compound, symmetry, theory, result
AlMoCo10, R-3, r2SCAN meta-GGA, calculated band gap 0.00 eV
Au₄AgIn, Cmmm, DFT (PBEsol), volume 17.6 Å³/atom